Simulation summary

compound & space group & functional & nanoparticle formation energy ΔE$_f$ at a size of 5 nm, using slab models relaxed only with a machine-learned interatomic potential [eV atom⁻¹] \\
\hline
ε-bismuth oxide & Pccn & r²SCAN, with faces that a learned potential relaxed and DFT didn't & -1.210 \\
silicon nitride (Si$_3$N$_4$) & C2/m & r²SCAN, with faces that a learned potential relaxed and DFT didn't & -0.992 \\
CoNdSi$_2$ & Cmcm & r²SCAN, with faces that a learned potential relaxed and DFT didn't & -0.486 \\
KHf3O2N2 & R-3m & r²SCAN+rVV10, with faces that a learned potential relaxed and DFT didn't & -2.234 \\